- clean TiN(100) versus NH2/NH-terminated amorphous Si3N4 (4.3 and 4.3 nm⁻², respectively), initial uptake of SiH2I2 with no inhibitor, precursor at 10 Pa: transition-state theory on r2SCAN+rVV10 (no better than guessing on published processes) (remark: this method missed its lab check on sticking probabilities; first steps on ideal surfaces, not a film's selectivity; one patch of a glass that a learned potential made; the limits are for a further step that takes 1 s or no time; the slab has a lower form; this approach missed its lab check on selectivity; uptake on TiN(100) may be too high) lower-bound log₁₀ uptake-rate ratio, TiN(100)/Si3N4, at 550 °C 0.9, upper limit of log10 of the uptake rate on TiN(100) over that on Si3N4 at 550 °C 3.1